With r²SCAN, we obtain for CdMg3 (Fm-3m) a DOS near EF (about ±0.2 eV) of 0.360 states/eV per atom and a mean Fermi speed of 11.09 10⁵ m/s. With LDA, we obtain for CoMo3 (Immm) (+1% uniaxial strain parallel to [001]) a DOS near EF (about ±0.2 eV) of 1.248 states/eV per atom, a mean Fermi speed of 2.972 10⁵ m/s, a spin polarization near the Fermi level of -19.24 % and a largest single-site spin moment (m_max) of 0.957 μ_B.